Within DFT-PBEsol, NbMoSi$_{4}$ (P4/mmm) is found to have a bulk resistivity at room temperature of 17.2 μΩ cm.
Ir$_{2}$GeSb (Pmc2$_{1}$) was studied in DFT-PBEsol, where its bulk resistivity at room temperature equals 20.4 μΩ cm.
Ag$_{4}$CuSi (P4/mmm) was studied in DFT-PBEsol, where its bulk resistivity at room temperature equals 9.6 μΩ cm.
Within DFT-r2SCAN, MgTi$_{4}$SnC$_{2}$ (P$\bar{6}$m2) is found to have a bulk resistivity at room temperature of 17.9 μΩ cm.
Within DFT-r2SCAN, Ti$_{4}$InC$_{2}$As (P$\bar{6}$m2) is found to have a bulk resistivity at room temperature of 25.5 μΩ cm.
Within DFT-PBEsol, D022 VNi3 (I4/mmm) is found to have a bulk resistivity at room temperature of 13.9 μΩ cm.
Within DFT-PBEsol, MgZr (P-3m1) is found to have a bulk resistivity at room temperature of 56.9 μΩ cm.
TaNbPt (Fmmm) was studied in DFT-r2SCAN, where its bulk resistivity at room temperature equals 44.4 μΩ cm.
ZrNiSi2 (P4/nmm) (on the lattice of TiNiSi2) was studied in DFT-PBEsol, where its bulk resistivity at room temperature equals 16.1 μΩ cm.
Within DFT-r2SCAN, Ta$_{2}$WMo$_{3}$ (Amm2) is found to have a bulk resistivity at room temperature of 5.2 μΩ cm.
Zr$_{3}$HfSi$_{4}$ (Pm) was studied in DFT-r2SCAN, where its bulk resistivity at room temperature equals 19.8 μΩ cm.
Within DFT-PBEsol, Ir (-0.8% uniaxial strain along [110]) is found to have a bulk resistivity at room temperature of 4.2 μΩ cm. Measurements on unstrained Ir (Fm-3m) find a resistivity of 5.3 μΩ cm (298 K, near room temperature).
SrNi$_{2}$Si (R$\bar{3}$m) was studied in DFT-r2SCAN, where its bulk resistivity at room temperature equals 10.8 μΩ cm.
Within DFT-PBEsol, La$_{3}$O$_{2}$S (P$\bar{3}$m1) is found to have a bulk resistivity at room temperature of 23.2 μΩ cm.
Ti$_{3}$Mo$_{2}$Pd (P4/mmm) was studied in DFT-PBEsol, where its bulk resistivity at room temperature equals 34.5 μΩ cm.
Within DFT-PBEsol, CuAlTe$_{2}$ (R$\bar{3}$m) is found to have a bulk resistivity at room temperature of 45.1 μΩ cm.
Within DFT-PBEsol, HfTa$_{3}$Si$_{2}$ (Fmm2) is found to have a bulk resistivity at room temperature of 31.9 μΩ cm.
Within DFT-r2SCAN, V$_{2}$In (I4/mmm) (+1.5% uniaxial strain along [001]) is found to have a bulk resistivity at room temperature of 16.8 μΩ cm.
TaNi$_{3}$Al$_{2}$ (P4/mmm) was studied in DFT-r2SCAN, where its bulk resistivity at room temperature equals 13.3 μΩ cm.
YScCu$_{2}$Ga$_{2}$ (P$\bar{3}$m1) was studied in DFT-PBEsol, where its bulk resistivity at room temperature equals 26.2 μΩ cm.
BaCa$_{4}$Mg (P4/mmm) was studied in DFT-r2SCAN, where its bulk resistivity at room temperature equals 37.9 μΩ cm.
Mg3Ru (P63/mmc) was studied in DFT-PBEsol, where its bulk resistivity at room temperature equals 30.6 μΩ cm.
Within DFT-r2SCAN, BaRh$_{2}$Ga (R$\bar{3}$m) is found to have a bulk resistivity at room temperature of 48.2 μΩ cm.
Within DFT-PBEsol, ZrTiC (P$\bar{6}$2m) is found to have a bulk resistivity at room temperature of 64.8 μΩ cm.